r2SCAN predicts that orthorhombic CePd2Si (Pnma) has a cerium 5d occupation number per atom of 2.1, a normalized first moment of the occupied Ce 5d projected density of states about EF of -2.90 eV, a cerium 4f occupation number per atom of 1.2, a normalized first moment of the occupied Ce 4f projected density of states about EF of -0.37 eV, a palladium 4d occupation number per atom of 9.2 and a normalized first moment of the occupied Pd 4d projected density of states about EF of -3.66 eV.

r2SCAN+rVV10 predicts that monoclinic C4H10Cl2N6O4Zn (P21/c) has a nitrogen 2p occupation number per atom of 4.1, an occupied N 2p band center relative to the valence band maximum of -5.16 eV, a hydrogen 1s occupation number per atom of 0.5, an occupied H 1s band center relative to the valence band maximum of -7.41 eV, a chlorine 3p occupation number per atom of 5.7 and an occupied Cl 3p band center relative to the valence band maximum of -0.86 eV.

r2SCAN gives orthorhombic NdZn3 (Pnma) a neodymium 5d occupation number per atom of 3.0, a normalized first moment of the occupied Nd 5d projected density of states about EF of -1.87 eV, a zinc 3d occupation number per atom of 10 and a normalized first moment of the occupied Zn 3d projected density of states about EF of -7.24 eV.

r2SCAN predicts that tetragonal Sc3Ru2Sn (P4/mmm) has a tin 5p occupation number per atom of 3.0 and a normalized first moment of the occupied Sn 5p projected density of states about EF of -3.11 eV.

r2SCAN+U gives Ba2Co4O7Cl (P-1) a barium 5p occupation number per atom of 5.9, a normalized first moment of the occupied Ba 5p projected density of states about EF of -12.32 eV, a cobalt 3d occupation number per atom of 7.1, a normalized first moment of the occupied Co 3d projected density of states about EF of -3.28 eV, a chlorine 3p occupation number per atom of 5.8 and a normalized first moment of the occupied Cl 3p projected density of states about EF of -4.10 eV.

r2SCAN+rVV10 gives triclinic C4H8Li2N8O10 (P-1) a carbon 2p occupation number per atom of 2.1, an occupied C 2p band center relative to the valence band maximum of -5.69 eV, an oxygen 2p occupation number per atom of 4.5, an occupied O 2p band center relative to the valence band maximum of -3.75 eV, a nitrogen 2p occupation number per atom of 2.8 and an occupied N 2p band center relative to the valence band maximum of -4.25 eV.

r2SCAN predicts that cubic Ca6InO8 (Fm-3m) has an indium 5s occupation number per atom of 0.7, a normalized first moment of the occupied In 5s projected density of states about EF of -5.34 eV, an indium 5p occupation number per atom of 0.8, a normalized first moment of the occupied In 5p projected density of states about EF of -2.62 eV, an oxygen 2p occupation number per atom of 5.3 and a normalized first moment of the occupied O 2p projected density of states about EF of -1.37 eV.

r2SCAN+U predicts that triclinic Li6FeV3(PO4)6 (P1) has an iron 3d occupation number per atom of 5.6, an occupied Fe 3d band center relative to the valence band maximum of -7.40 eV, a vanadium 3d occupation number per atom of 3.0, an occupied V 3d band center relative to the valence band maximum of -2.38 eV, a phosphorus 3p occupation number per atom of 1.0 and an occupied P 3p band center relative to the valence band maximum of -6.79 eV.

r2SCAN+rVV10 predicts that AuS2O6F2 (P-1) has a fluorine 2p occupation number per atom of 5.4 and an occupied F 2p band center relative to the valence band maximum of -6.02 eV.

r2SCAN+U gives CuMnAu2O6 (C2/c) a copper 3d occupation number per atom of 9.2, an occupied Cu 3d band center relative to the valence band maximum of -3.44 eV, a manganese 3d occupation number per atom of 4.8, an occupied Mn 3d band center relative to the valence band maximum of -4.95 eV, a gold 5d occupation number per atom of 8.8 and an occupied Au 5d band center relative to the valence band maximum of -4.32 eV.

r2SCAN gives tetragonal Ba(NH2)2 (I41/amd) a barium 5p occupation number per atom of 6.0, an occupied Ba 5p band center relative to the valence band maximum of -11.31 eV, a nitrogen 2p occupation number per atom of 4.6, an occupied N 2p band center relative to the valence band maximum of -2.64 eV, a hydrogen 1s occupation number per atom of 0.4 and an occupied H 1s band center relative to the valence band maximum of -5.79 eV.

r2SCAN+rVV10 gives Tl2UO2Cl4 (C2/m) a thallium 6s occupation number per atom of 1.9, an occupied Tl 6s band center relative to the valence band maximum of -2.62 eV, a thallium 6p occupation number per atom of 0.5, an occupied Tl 6p band center relative to the valence band maximum of -2.28 eV, a uranium 6d occupation number per atom of 1.8 and an occupied U 6d band center relative to the valence band maximum of -3.22 eV.